First-principles data

Formula & Symmetry & System & Functional & Lowest zone-center optical phonon frequency (negative if imaginary) [cm-1] \\
\hline
Sc$_2$CF$_2$ & R-3m & +2.25% (0001) biaxial strain & rVV10 & 159.5 \\
MgInBr$_2$Cl & P4/mmm & - & DFT (LDA) & -37.13 \\